formula & case & functional & remark & core-level In 3d binding-energy shift (relative to its element's mean in the defect-free film) [eV] \\
\hline
amorphous InGaZnO4 of low density (4.75 g/cm³) & In atom (neighbours O at 2.12, 2.15, 2.19 and 2.21 Å; H at 1.80 Å; nearest metal Ga at 3.31 Å; 1.8 Å from the defect) at an O vacancy holding one H (charge +1; as H on metal; the missing O was bonded to 1 In and 2 Ga; nearest metals In at 2.0 Å, Ga at 2.7 Å, Ga at 2.9 Å, Zn at 3.2 Å and Zn at 3.3 Å) & HSE06 ΔSCF on r2SCAN geometries & not checked against measurements; a learned potential made the glass; includes a lasting rearrangement of the glass; without the cell's charged background, about 0.2 eV higher per unit of positive charge & 0.09 \\
In2O3 (amorphous) & In atom (neighbours O at 2.08, 2.09, 2.12, 2.20 and 2.46 Å; nearest metal In at 3.26 Å; 3.09 Å from the defect) at interstitial H (charge +1; as a hydroxyl; nearest metals In at 2.9 Å, In at 2.9 Å, In at 2.9 Å, In at 3.1 Å and In at 3.1 Å) & r2SCAN ΔSCF & not checked against measurements; a learned potential made the glass; without the cell's charged background, about 0.2 eV higher per unit of positive charge & 0.28 \\